First-principles data

| crystal | space group | case | method | remark | result |
|---|---|---|---|---|---|
| ZrB2 | P6/mmm | dissolved W, rich limits set by the pure elements or spontaneous vacancies, ignoring other compounds | RPBE on r2SCAN geometries | the same calculation in r2SCAN missed its lab check; may not be converged with the cell's size; this route is in doubt | activation energy for Zr-vacancy-mediated diffusion at equilibrium under Zr-rich conditions, referenced to the most stable site 10.94 eV; Q (V_Zr mechanism, equilibrium, B-rich, from the most stable site) 7.95 eV |
| ZrN | Fm-3m | dissolved Co, rich limits set by the pure elements or spontaneous vacancies, ignoring other compounds | optB86b-vdW on r2SCAN geometries | the same calculation in r2SCAN missed its lab check | activation energy for Zr-vacancy-mediated diffusion at equilibrium under Zr-rich conditions, referenced to the most stable site 7.61 eV; Q (V_N mechanism, equilibrium, Zr-rich, from the most stable site) 2.93 eV; Q (V_Zr mechanism, equilibrium, N-rich, from the most stable site) 2.58 eV; activation energy for N-vacancy-mediated diffusion at equilibrium under N-rich conditions, referenced to the most stable site 9.18 eV |